Formula; Space group; System; Method; Remark; Phonon-limited resistivity at 300 K [μΩ cm]; measured
Au1 Ca2 N1 Ni1; P4/mmm; -; PBEsol; -; 15.9; -
ZrV2N3; R32; -; r2SCAN; -; 120.2; -
Pt1 Ru2; I4/mmm; -; PBEsol; -; 7.7; -
LaTiNi2Ge2; P-3m1; -; r2SCAN; -; 47.2; -
Zr6Si2Al; P-62m; -; r2SCAN; -; 101.7; -
ZrGa2Al; P4/mmm; -; PBEsol; -; 12.6; -
Ta3In; P4/mmm; +2.4% uniaxial strain along [001]; PBEsol; -; 26.1; -
Al1 Cu4 Zn1 Zr2; P-3m1; lattice parameters set to Zr2Ni4ZnAl values; r2SCAN; -; 31.9; -
C1 N3 Ta4; Pm; -; PBEsol; -; 94.2; -
Ir1 Rh2 V1; P4/mmm; -; r2SCAN; -; 10.2; -
Ca1 Cd1 Si1; P4/nmm; lattice parameters set to CaMgSi values; r2SCAN; doubtful; 82.0; -
Cu1 Rh2 W1; I4/mmm; -; PBEsol; -; 9.3; -
Pd; Fm-3m; +1.6% uniaxial strain along [111]; PBEsol; -; 8.0; unstrained Pd (Fm-3m): resistivity = 10.8 μΩ cm (293 K)
Mo1 Rh1 Ta1 Ti1; P4mm; -; r2SCAN; -; 19.5; -
N2 Nb1 Ti1; Pmma; -; r2SCAN; -; 33.9; -
C2 Nb1 V1; P-6m2; -; PBEsol; -; 24.6; -